MgCd2ZnO4 (R3m) | CHGNet 0.3.0 (machine-learned potential) | shear modulus (Hill average) 24.50 GPa | Young's modulus (Hill average) 67.69 GPa | elastic constant C11 133.0 GPa | elastic constant C12 69.54 GPa | elastic constant C13 70.41 GPa | elastic constant C33 175.9 GPa
GaS, sheet, on the lattice of GaSe | DFT (PBEsol) | ionization energy 6.04 eV
cubic HfO$_{2}$ | HSE06+SOC | calculated band gap 5.48 eV; vs measured: HfO2 (phase not stated): band gap 6.0 eV (gate oxide)
TiNiGeSi (Pm) | DFT (PBE) | formation energy -0.37 eV per atom
cadmium zinc selenide CdZn$_{4}$Se$_{5}$ (I$\bar{4}$m2), uniaxially strained by +0.8% along [110] | DFT (PBE) | energy relative to the unstrained cell 0.168 meV/atom | uniaxial stress, positive in tension 0.336 GPa
NbPtTe4 (P2/m) | PBE+D3(BJ) | volume 25.7 Å³ per atom
Nb$_{2}$AsP (Imm2), +2% (100) biaxial strain | DFT (PBEsol) | volume 16.7 Å³ per atom
rock-salt VN | SCAN | density of states within about 0.2 eV of the Fermi level 0.802 states/eV per atom | mean Fermi velocity 4.383 10⁵ m/s
GeSiO$_{4}$ (P2), in the unit cell of SnSiO$_{4}$ | HSE03 | calculated smallest direct gap 5.216 eV
rutile-type IrO$_{2}$, -0.75% (001) biaxial strain | MACE-MPA-0 (machine-learned potential) (remark: without LO-TO splitting) | highest zone-center phonon 681 cm⁻¹; vs measured: unstrained IrO2 (rutile, P42/mnm): highest zone-centre phonon 752 cm⁻¹ (A1g, highest of Raman-active modes only, Raman scattering)
potassium cobalt oxide K$_{4}$Co$_{3}$O$_{5}$ (P$\bar{1}$) | r2SCAN meta-GGA | magnetic moment 0.00 μB per atom
tantalum sulfide TaS$_{2}$, 2D sheet | MS2 | density of states within about 0.2 eV of the Fermi level 0.485 states/eV per atom